When the (11-20) facet of rhombohedral FeCoNi3 intermetallic (R3m) (7.4 Å thin film) is calculated with DFT-PBEsol, the avg. NN distance r_NN is 2.368 Å, the slab thickness between the outermost nuclei is 6.119 Å and the shortest interatomic distance is 2.322 Å.
We ran DFT-r2SCAN on the (010) facet of monoclinic magnesium hafnium nitride (MgHf5N6) (C2/m) (9.5 Å thin film) and found that its avg. NN distance r_NN is 2.182 Å, its slab thickness between the outermost nuclei is 7.919 Å and its shortest interatomic distance is 2.080 Å.
When the (100) facet of orthorhombic Ga2BN3 (Imm2) (5.9 Å thin film) is calculated with DFT-r2SCAN, the avg. NN distance r_NN is 1.636 Å, the slab thickness between the outermost nuclei is 4.433 Å and the shortest interatomic distance is 1.457 Å.
We ran DFT-PBEsol on the (11-20) facet of rhombohedral gadolinium thallium telluride (GdTlTe2) (R-3m) (8.8 Å thin film) and found that its avg. NN distance r_NN is 3.047 Å, its slab thickness between the outermost nuclei is 6.813 Å and its shortest interatomic distance is 2.944 Å.
When the (100) facet of orthorhombic Ca2PF (Pmmn) (9.6 Å thin film) is calculated with DFT-r2SCAN, the avg. NN distance r_NN is 2.522 Å, the slab thickness between the outermost nuclei is 7.635 Å and the shortest interatomic distance is 2.215 Å.
When the (11-20) facet of trigonal GaAl2BP4 (P3m1) (7.4 Å thin film) is calculated with DFT-HSE06, the avg. NN distance r_NN is 2.171 Å, the slab thickness between the outermost nuclei is 6.289 Å and the shortest interatomic distance is 1.890 Å.
When the (110) facet of orthorhombic HfZrCoNi intermetallic (Amm2) (5.0 Å thin film) is calculated with DFT-r2SCAN, the avg. NN distance r_NN is 2.450 Å, the slab thickness between the outermost nuclei is 3.623 Å and the shortest interatomic distance is 2.403 Å.
When the (100) surface of La5InSe4 (I4/m) (9.7 Å film) is calculated with DFT-r2SCAN, the avg. NN distance r_NN is 2.979 Å, the slab thickness between the outermost nuclei is 8.872 Å and the shortest interatomic distance is 2.895 Å.